rearranged form of bare β-Si3N4(0001), after adsorbing 2.7 HF per nm², reaction HF(g) → HF(surface, split or whole), 1.50 nm² cell
functional: rev-vdW-DF2//r²SCAN+rVV10
remark: not checked against measurements; a rebuilt layer, which a real surface needn't reach; its edge-sharing tetrahedra may be unusually reactive
ΔE$_r$ averaged over coverage from 0 to this value: -3.80 eV
mean differential reaction energy over the coverage step from 1.3 per nm² to this coverage: -3.60 eV

Br-covered W(110) at a coverage of 3.5 Br atoms/nm², starting from the clean surface, reaction HBr(g) → Br(surface) + 1/2 H2(g), cell area 0.85 nm²
functional: RPBE//r²SCAN+rVV10
remark: r2SCAN+rVV10 missed its lab check
ΔE$_r$ averaged over coverage from 0 to this value: -1.66 eV

rearranged OH-terminated amorphous SiO$_2$ after adsorption of 4.1 HF/nm², reaction HF(g) → HF(surface, split or whole), cell area 1.45 nm²
functional: rev-vdW-DF2//r²SCAN+rVV10
remark: not checked against measurements; a rebuilt layer, which a real surface needn't reach; one patch of a glass that a learned potential made
mean differential reaction energy over the coverage step from 2.8 per nm² to this coverage: -0.76 eV

initially clean TiO$_2$-terminated tetragonal SrTiO$_3$(001) slab with 5.0 HF per square nanometre adsorbed, reaction HF(g) → HF(surface, split or whole), cell area 1.21 nm²
functional: HSE06//r²SCAN+rVV10
remark: not checked against measurements; a rebuilt layer, which a real surface needn't reach
ΔE$_r$ averaged over coverage from 0 to this value: -1.79 eV
mean differential reaction energy over the coverage step from 2.5 per nm² to this coverage: -1.76 eV

N-covered Ru(10$\bar{1}$0) at a coverage of 4.4 N atoms/nm², starting from the clean surface, reaction N(g) → N(surface), cell area 0.92 nm²
functional: rev-vdW-DF2//r²SCAN+rVV10
remark: r2SCAN+rVV10 missed its lab check; r2SCAN+rVV10's magnetism here may be an artefact
ΔE$_r$ averaged over coverage from 0 to this value: -5.95 eV

MgO(111) (hydroxylated, initial bridging OH: 13.1 nm⁻², OH replaced by F: 9.8 nm⁻²), reaction OH(surface) + HF(g) → F(surface) + H2O(g), cell area 0.92 nm²
functional: RPBE//r²SCAN+rVV10
remark: not checked against measurements
ΔE$_r$ averaged over coverage from 0 to this value: -0.86 eV
mean differential reaction energy over the coverage step from 6.6 per nm² to this coverage: -0.69 eV

Ge(110) with a full top-site H termination (one H per top Ge atom) after adsorbing 1.5 HCl per nm², reaction HCl(g) → HCl(surface, split or whole), cell area 1.36 nm²
functional: RPA@PBEsol//r²SCAN+rVV10
remark: r2SCAN+rVV10 missed its lab check on metals; a rebuilt layer, which a real surface needn't reach
ΔE$_r$ averaged over coverage from 0 to this value: -0.14 eV

rearranged form of bare C54-TiSi2(001), after adsorbing 3.8 N per nm², reaction 1/2 N2(g) → N(surface), 1.57 nm² cell
functional: r²SCAN+rVV10
remark: not checked against measurements; a rebuilt layer, which a real surface needn't reach
ΔE$_r$ averaged over coverage from 0 to this value: -1.72 eV
mean differential reaction energy over the coverage step from 0.6 per nm² to this coverage: -1.71 eV

diamond(111), with one H on each top C atom, after adsorbing 6.8 HF per nm², reaction HF(g) → HF(surface, split or whole), cell area 0.88 nm²
functional: (RPA+rSE)@PBEsol//r²SCAN+rVV10
remark: r2SCAN+rVV10 missed its lab check on metals; a rebuilt layer, which a real surface needn't reach
ΔE$_r$ averaged over coverage from 0 to this value: 0.05 eV

GaAs (110) surface, bare before adsorption, with 11.8 × 10¹⁴ Cl atoms/cm² adsorbed, reaction 1/2 Cl2(g) → Cl(surface), cell area 1.35 nm²
functional: HSE06//r²SCAN+rVV10
remark: r2SCAN+rVV10 missed its lab check on metals; a rebuilt layer, which a real surface needn't reach
mean differential reaction energy over the coverage step from 8.9 per nm² to this coverage: -1.07 eV

ZrN (100) surface, bare before adsorption, with 19.1 × 10¹⁴ S atoms/cm² adsorbed, reaction 1/2 S2(g) → S(surface), cell area 0.84 nm²
functional: RPBE//r²SCAN+rVV10
remark: not checked against measurements; a rebuilt layer, which a real surface needn't reach; the slab may be too thin
ΔE$_r$ averaged over coverage from 0 to this value: -0.93 eV
mean differential reaction energy over the coverage step from 14.3 per nm² to this coverage: -0.06 eV

GaN (10$\bar{1}$0) surface, bare before adsorption, with 6.1 × 10¹⁴ Cl atoms/cm² adsorbed, reaction 1/2 Cl2(g) → Cl(surface), cell area 0.99 nm²
functional: r²SCAN+rVV10
remark: not checked against measurements; a rebuilt layer, which a real surface needn't reach
ΔE$_r$ averaged over coverage from 0 to this value: -1.63 eV
mean differential reaction energy over the coverage step from 4.1 per nm² to this coverage: -1.68 eV

surface of amorphous HfO$_2$, initially clean, with HCl adsorbed at an areal density of 7.5 nm⁻², reaction HCl(g) → HCl(surface, split or whole), cell area 1.20 nm²
functional: HSE06//r²SCAN+rVV10
remark: not checked against measurements; a rebuilt layer, which a real surface needn't reach; one patch of a glass that a learned potential made
mean differential reaction energy over the coverage step from 5.0 per nm² to this coverage: -0.65 eV

initially bare (100) surface of NbN after N→O exchange of 2.6 per nm², reaction N(surface) + 1/2 O2(g) → O(surface) + 1/2 N2(g), cell area 0.78 nm²
functional: RPBE//r²SCAN+rVV10
remark: not checked against measurements; a rebuilt layer, which a real surface needn't reach
ΔE$_r$ averaged over coverage from 0 to this value: -1.98 eV

initially bare amorphous Al2O3, after replacing 2.7 O per nm² by S, reaction O(surface) + 1/2 S2(g) → S(surface) + 1/2 O2(g), 1.11 nm² cell
functional: r²SCAN+rVV10
remark: not checked against measurements; a rebuilt layer, which a real surface needn't reach; one patch of a glass that a learned potential made
ΔE$_r$ averaged over coverage from 0 to this value: 1.99 eV

initially clean monoclinic WO$_3$(001) with 3.7 O atoms per nm² replaced by S, reaction O(surface) + H2S(g) → S(surface) + H2O(g), cell area 1.08 nm²
functional: HSE06//r²SCAN+rVV10
remark: not checked against measurements
ΔE$_r$ averaged over coverage from 0 to this value: 0.14 eV
mean differential reaction energy over the coverage step from 2.8 per nm² to this coverage: 0.14 eV

AlN (10$\bar{1}$0) slab with every top Al bonded to one NH$_2$ and every top N to one H, after swapping 2.2 NH$_2$/nm² for Br, reaction NH2(surface) + HBr(g) → Br(surface) + NH3(g), cell area 0.93 nm²
functional: (RPA+rSE)@PBEsol//r²SCAN+rVV10
remark: not checked against measurements
ΔE$_r$ averaged over coverage from 0 to this value: -0.92 eV

initially bare (111) surface of Cu$_2$O after replacing 7.3 O per nm² with 2 Cl each, reaction O(surface) + Cl2(g) → 2 Cl(surface) + 1/2 O2(g), cell area 1.24 nm²
functional: RPBE//r²SCAN+rVV10
remark: not checked against measurements; a rebuilt layer, which a real surface needn't reach
ΔE$_r$ averaged over coverage from 0 to this value: -0.95 eV

initially bare Si(111), with adatoms and rest atoms (2×2), after adsorbing 7.8 I per nm², reaction 1/2 I2(g) → I(surface), 1.53 nm² cell
functional: r²SCAN+rVV10
remark: this method missed its lab check on metals; a rebuilt layer, which a real surface needn't reach
ΔE$_r$ averaged over coverage from 0 to this value: -1.70 eV
mean differential reaction energy over the coverage step from 5.2 per nm² to this coverage: -1.19 eV

rearranged clean β-Ga$_2$O$_3$(010) following O → 2 F substitution at 10.2 sites/nm², reaction O(surface) + 2 HF(g) → 2 F(surface) + H2O(g), cell area 1.37 nm²
functional: rev-vdW-DF2//r²SCAN+rVV10
remark: not checked against measurements; a rebuilt layer, which a real surface needn't reach
mean differential reaction energy over the coverage step from 7.3 per nm² to this coverage: -0.58 eV

initially bare Al(100), after adsorbing 3.1 I per nm², reaction HI(g) → I(surface) + 1/2 H2(g), 1.27 nm² cell
functional: rev-vdW-DF2//r²SCAN+rVV10
remark: r2SCAN+rVV10 missed its lab check; a rebuilt layer, which a real surface needn't reach
ΔE$_r$ averaged over coverage from 0 to this value: -1.41 eV

rearranged OH-terminated amorphous Ta$_2$O$_5$ after adsorption of 6.3 HCl/nm², reaction HCl(g) → HCl(surface, split or whole), cell area 1.27 nm²
functional: HSE06//r²SCAN+rVV10
remark: not checked against measurements; a rebuilt layer, which a real surface needn't reach; one patch of a glass that a learned potential made; the starting surface has a lower form
ΔE$_r$ averaged over coverage from 0 to this value: -0.64 eV
mean differential reaction energy over the coverage step from 4.7 per nm² to this coverage: -0.33 eV